When the Si(Hf)–Ta(Hf) pair in monoclinic hafnia (charge +1, C1 symmetry, local vibrational mode: the highest of 2, mainly a stretch of O-Si) is calculated with r²SCAN (remark: its lab check passed, but had no case like this), the change in harmonic wavenumber when the defect's silicon-28 atom is replaced by silicon-30 is -5.6 cm^-1 and the change in harmonic vibrational frequency on ¹⁸O labelling of one ¹⁶O lying 1.64 Å from the Si of the defect is -38.5 cm^-1. We ran PBEsol on Sc-site Cl at the commensurate Al3Sc(111)/TaN(0001) heterointerface, with TaN in the WC structure type and Ta-terminated (0.87 nm² of interface per solute atom, surface cell ratio 1:4, relative rotation 0°, residual TaN strain -1.6% / -1.6%) (remark: the same calculation in r2SCAN missed its lab check; an idealized interface, with no sites tried inside the TaN; the conductor would break within itself first) and found that its change in ideal work of separation per segregant atom, Rice-Wang thermodynamic model, segregant on the TaN fracture surface (negative if embrittling) is -2.64 eV. When F on O's site next to a vacancy of O in α-quartz SiO2 in P3221 (charge 0, spin 1/2, about C1 symmetry, nucleus: Si with 2 O at 1.65 Å and 1 Si at 2.40 Å, part of the defect and with the most spin) is calculated with PBEsol on HSE06 geometries (remark: the isotropic part lacks core polarization), the ²⁹Si isotropic hyperfine coupling constant is -570 MHz and the axial component b of the ²⁹Si hyperfine tensor (A∥ = a + 2b) is -64.0 MHz. We ran HSE06 on r²SCAN geometries on a Ga atom (neighbours O at 1.81, 1.84 and 1.86 Å; nearest metal Ga at 2.84 Å; 1.74 Å from the defect) with the most spin in its sphere at an O vacancy holding one H (charge 0; as H on metal; the missing O was bonded to 3 Ga; nearest metals Ga at 1.6 Å, Ga at 1.7 Å, Ga at 1.9 Å, Zn at 3.2 Å and Ga at 3.3 Å) in a-GaZnO (Ga:Zn = 5:1) (remark: not checked against measurements; a learned potential made the glass; this method's Ga and In couplings were 30 to 70% too small in two measured radicals; the isotropic part lacks core polarization; this form is never the stable one in HSE06) and found that its ⁶⁹Ga isotropic HFC constant is 1664 MHz, its gallium-69 principal hyperfine value of least magnitude is 1599 MHz, its principal ⁶⁹Ga hyperfine coupling constant of intermediate magnitude is 1600 MHz and its ⁶⁹Ga hyperfine tensor eigenvalue of greatest magnitude is 1792 MHz. We ran harmonic transition-state theory on r²SCAN+rVV10//rev-vdW-DF2 on AlHF(ads) → AlF(ads) + H(ads) on the Ir(111) surface (remark: the same calculation in rev-vdW-DF2 missed its lab check on barriers; a bond is so stretched that an adsorbate may be little more than its pieces; no saddle was found on the path) and found that its log10 k_fwd (s⁻¹) at 200 °C is 11.7, its log10 k_fwd (s⁻¹) at 300 °C is 12.1 and its log10 k_fwd (s⁻¹) at 400 °C is 12.3. When pseudomorphic Fe on Cu(111) (3 monolayers) is calculated with r²SCAN+rVV10, the work function is 5.25 eV, the minimum first-layer–substrate Cu distance is 2.56 Å, the atoms-in-molecules (AIM) charge per atom of the first layer is 0.08 e, the size of the outermost atomic layer's Hirshfeld spin moment, per atom is 2.85 μ_B and the top-layer d-band centroid relative to the Fermi energy is -1.06 eV. When layered hexagonal (held flat) GaN with Lu on 16.7% of the cation sites (clamped to the wurtzite phase's (0001) plane at -2% biaxial strain, one quasi-random Ga40Lu8N48 cell) is calculated with r²SCAN+rVV10, the effective coordination number of gallium is 3.1, the mean Ga bond length is 1.842 Å, the effective coordination number of lutetium is 4.2, the mean Lu bond length is 2.141 Å, the effective coordination number of nitrogen is 3.0 and the mean N bond length is 1.864 Å. When an isolated slab with 8 metal-atom layers built from bulk P21/c ZrO2 in the (110) orientation (bare slab subjected to a biaxial strain of +3%) is calculated with r²SCAN+rVV10 (remark: not checked against measurements), the mean metal–ligand bond distance ⟨d⟩ in metal layer 1 numbered from the surface and averaged over the two faces is 2.093 Å, the mean metal–ligand bond distance ⟨d⟩ in metal layer 2 numbered from the surface and averaged over the two faces is 2.149 Å, the mean metal–ligand bond distance ⟨d⟩ in metal layer 3 numbered from the surface and averaged over the two faces is 2.144 Å and the mean metal–ligand bond distance ⟨d⟩ in metal layer 4 numbered from the surface and averaged over the two faces is 2.155 Å. When the Al(Si)–Al(Si) pair in silicon (lowest formation energy configuration for each q) is calculated with DD-r²SCAN (remark: the pair may not be bound), the min eig(Pij), elastic dipole tensor, q = -2, EF − E_VBM = 0 (positive for expansion) is 6.5 eV, the P2 (principal elastic dipole components ordered P1 ≤ P2 ≤ P3, positive = expansive), q = -2, EF = E_VBM is 6.8 eV and the maximum principal elastic dipole, charge -2, EF − E_VBM = 0 (positive for expansion) is 6.8 eV. We ran B2GP-PLYP-D3(BJ)//ωB97X-D3(BJ) on the gas-phase ion-pair formation e⁻ + MoCp(allyl)(CO) → MoCp(allyl)⁻ + CO⁺ + e⁻ (remark: not checked against measurements; a ground state's spin is unsure) and found that its thermochemical threshold at 0 K is 15.30 eV. We ran HSE06 on a single As adatom on a suspended As monolayer with the buckled hexagonal structure (remark: a charge is only barely stable) and found that its equilibrium charge state at midgap is 0.00 e, its largest stable q (signed) is 1 e and its smallest stable q (signed) is -1 e. When the reaction NH2* + O* → NH* + OH* on Al/Co-terminated CoAl(110) is calculated with optB88-vdW//rev-vdW-DF2 (remark: not checked against measurements), the surface reaction energy ΔE, each adsorbate in its own cell is 0.11 eV. When the cleavage of the Si–O bond by aqueous OH⁻ in the Si(OH)2F-OSi(OH)3 cluster model of SiO2 (no further explicit waters, etchant at 1 mol/L, associative path) is calculated with ωB97M-V/SMD//B3LYP-D4 (remark: this method missed its lab check; with so few waters the separated reactants lie too high, so the etchant seems too reactive), the ΔG‡(25 °C, largest rise from reactants or any earlier minimum) is 38.5 kJ mol⁻¹ and the log10(k_Eyring/s⁻¹) per bond at 25 °C with 1 mol/L etchant is 6.0. When P on O's site in bixbyite In2O3 in Ia-3 (charge +1, P relaxed off the site, no free-carrier scattering, 1e20 defects/cm³) is calculated with PBEsol (partly with r²SCAN force constants) + T-matrix and Boltzmann transport (remark: the same calculation in r2SCAN missed its lab check on dopants that give free carriers; the defect's scattering is probably a little low), the decrease in the lattice contribution to the thermal conductivity at room temperature is 26 % and the Δ(1/κ) at room temperature is 27 m K/kW. When Cr diffusion along the Σ5 (310)[001] symmetric tilt grain boundary in fcc Au is calculated with RPBE (remark: the same calculation in r2SCAN missed its lab check; may depend on the cell's width; metastable, as the host can rebuild around the defect), the Cr interstitial(cy) migration barrier along [001] is 0.41 eV and the Cr interstitial(cy) migration barrier along [1-30] is 0.47 eV. We ran RPBE//r²SCAN+rVV10 on the reaction Al* + 3 F* + 2 Hhfac(g) → Al vacancy + AlF(hfac)2(g) + 2 HF(g) at a top Al atom (originally bonded to 3 O and 3 F) on α-Al2O3(0001) slab with a fluorinated surface holding 15.3 F per nm² (surface area of 1.37 nm² per cell) (remark: r2SCAN+rVV10 missed its lab check on which materials etch) and found that its overall ΔE per removed atom is 1.99 eV. When an O atom (bonded to 1 In and 2 Ga; to 1 In, 2 Ga and 1 Zn without the defect; 3.32 Å from the defect) at an O vacancy (charge 0; the missing O was bonded to 1 In, 1 Ga and 2 Zn; nearest metals Zn at 1.8 Å, Ga at 1.9 Å, In at 2.0 Å, Zn at 2.5 Å and Zn at 3.7 Å) in amorphous InGaZnO4 (cooled at 270 K/ps) is calculated with r²SCAN (remark: not checked against measurements; a learned potential made the glass; with the core hole its sign may differ), the initial-state contribution to the O 1s binding energy shift from the average over O atoms in the defect-free film is 0.07 eV and the defect-induced initial-state shift in the O 1s binding energy of the same atom is -0.07 eV. We ran PBEsol + Landauer transport on the asymmetric 27.8° grain boundary (2 -8 7)/(-10 4 1) (Σ13) in L12 Al3Sc (remark: the same calculation in r2SCAN missed its lab check on pure metals' clean boundaries) and found that its specific resistance (resistance × area) is 1.76 fΩ m², its 1 − T̄ for electrons incident from the (2 -8 7) grain (T̄ = mean transmission probability) is 49.8 %, its 1 − T̄ for electrons incident from the (-10 4 1) grain (T̄ = mean transmission probability) is 50.8 % and its conductance per area from the Landauer formula is 0.2857 ×10¹⁵ S/m². When Pt(MeCp)Me3 adsorbed on amorphous Si3N4 with 4.3 NH2 and 4.3 NH per nm² (coverage 0.86 per nm², intact) is calculated with RPBE-D3//r²SCAN+rVV10 (remark: not checked against measurements; one small patch, and a learned potential made the glass; the surface is metastable, as it has a lower form), the energy of adsorption, negative when adsorption is favorable is -0.81 eV. When layered hexagonal phase of AlN with a scandium cation fraction of 25%, constrained to stay flat (on a wurtzite-phase (0001) template at +1% epitaxial strain, single quasirandom Al36Sc12N48 supercell) is calculated with r²SCAN+rVV10, the average AIM (Bader) charge of Al is 2.52 e, the average AIM (Bader) charge of Sc is 1.86 e and the average AIM (Bader) charge of N is -2.35 e. When interstitial Pd in beta-Ga2O3 in C2/m (in the lowest form on its migration path) is calculated with r²SCAN (remark: a rival form or path lies close; not checked against measurements), the min eig(Pij), elastic dipole tensor, q = +2, EF − E_VBM = 0 (positive for expansion) is 8.5 eV, the P2 (principal elastic dipole components ordered P1 ≤ P2 ≤ P3, positive = expansive), q = +2, EF = E_VBM is 19.6 eV and the maximum principal elastic dipole, charge +2, EF − E_VBM = 0 (positive for expansion) is 27.0 eV. We ran rev-vdW-DF2 on r²SCAN+rVV10 geometries on one He atom in organosilicate glass (SiCOH) with CH3/Si = 2/3 (Si27C18O45H54 model) (one amorphous cell, at the diffusion path's bottleneck, nearest atom 1.88 Å from its center in the gas-free matrix, minimum penetrant–matrix distance He–H 2.03 Å) (remark: not checked against measurements; the glass is a bond-switching model) and found that its percolation barrier for permeation through the glass, measured from the free gas is 0.19 eV and its Ea for diffusion (highest transition state on the easiest route through the glass vs. the most stable site) is 0.23 eV. We ran r²SCAN on an O atom (neighbours Ga at 1.90 Å (which has 4 O), Zn at 1.98 Å (4 O), In at 2.13 Å (5 O); 1.72 Å from the defect) at an O vacancy (charge +2; the missing O was bonded to 3 In and 1 Ga; nearest metals Ga at 2.2 Å, In at 2.3 Å, In at 2.4 Å, In at 2.5 Å and Zn at 3.2 Å) in amorphous mixed oxide of indium, gallium and zinc in the atomic proportions 3:1:2 (remark: not checked against measurements; a learned potential made the glass; without the cell's charged background, about 0.2 eV higher per unit of positive charge; with the core hole its sign may differ) and found that its initial-state contribution to the O 1s binding energy shift from the average over O atoms in the defect-free film is 1.05 eV and its defect-induced initial-state shift in the O 1s binding energy of the same atom is 0.92 eV. When a free-standing 0.75 nm thick (101) film of copper dialuminide in #140 (12-atomic-layer slab, Al-terminated on both sides, unrelaxed spacing of 0.34 Å to the subsurface Cu layer) is calculated with PBEsol on rescaled r²SCAN geometries, the N(EF) is 0.322 states/(eV atom). When an isolated pair of neutral Rb and In atoms (lowest electronic state found, relative to the separate atoms) is calculated with scalar-relativistic r²SCAN (remark: not checked against measurements), the pair interaction energy at an interatomic distance of 1.3 Å is 66.40 eV, the pair interaction energy at an interatomic distance of 1.4 Å is 46.19 eV, the pair interaction energy at an interatomic distance of 1.5 Å is 32.38 eV, the pair interaction energy at an interatomic distance of 1.6 Å is 22.84 eV, the pair interaction energy at an interatomic distance of 1.8 Å is 11.54 eV and the pair interaction energy at an interatomic distance of 2 Å is 5.857 eV. We ran HSE06 on a Ga(As) center in gallium(III) arsenide (charge -1, spin 1/2, about C3v symmetry, nucleus: Ga with 3 As at 2.45 to 2.46 Å and 1 Ga at 2.55 Å, 2.55 Å from the atom with the most spin) (remark: the isotropic part lacks core polarization) and found that its isotropic hf interaction constant a of ⁶⁹Ga is 536 MHz and its ⁶⁹Ga anisotropic hyperfine parameter b (A∥ = a + 2b) is 70.1 MHz. When the product complex of the gas-phase protolysis Co(CH2CHCH2)(CO)3 + HCl → CoCl(CO)3 + CH3CHCH2 (singlet) is calculated with PW6B95-D3(BJ)//ωB97X-D3(BJ) (remark: not checked against measurements), the relative enthalpy ΔH at 298 K (isolated reactants taken as zero) is -69.1 kJ mol⁻¹. We ran r²SCAN-D4//ωB97X-D3(BJ) on the MoH(O)F3···SiF(OSiH3)3 product complex formed from MoOF4 and SiH(OSiH3)3 in the gas phase (singlet; second reactant: a molecular model of a hydride; surface modeled: silica) (remark: not checked against measurements) and found that its relative enthalpy ΔH at 298 K (isolated reactants taken as zero) is -68.2 kJ mol⁻¹. We ran PBE0-D3(BJ)//ωB97X-D3(BJ) on the product complex of the gas-phase abstraction TiBr4 + H → TiBr3 + HBr (doublet) (remark: not checked against measurements) and found that its relative enthalpy ΔH at 298 K (isolated reactants taken as zero) is -93.7 kJ mol⁻¹. When SiCl2SiCl3* decomposition to SiCl3* and SiCl2* over the Si-terminated (210) facet of TiSi (lattice parameters ordered b < c < a) is calculated with rev-vdW-DF2 (remark: this method missed its lab check; an earlier saddle may be higher), the Ea from the adsorbed reactant is 0.53 eV. We ran r²SCAN+rVV10 on initially bare NiSi(010), in the setting Pnma, whose b is the shortest axis, after adsorbing 3.5 H per nm² (1.13 nm² cell) (remark: the starting surface has a lower form) and found that its back bonds broken per computational cell is 0.0. We ran rev-vdW-DF2//r²SCAN+rVV10 on the reaction SiH3* + H* → SiH2* + H2(g) (elimination from an adsorbed fragment; the group's H leaves with the other site's H) at two bonded surface atoms (Ge-SiH3 and Ge-H) on H-terminated Si(110) except at the reaction site (A = 1.25 nm² per surface cell) (remark: not checked against measurements; the path's product lies well above the lowest) and found that its ΔE_rxn (separated products) is 1.65 eV, its E_rxn, adsorbed final state, no desorption is 1.59 eV and its E_des of the gaseous product is 0.06 eV.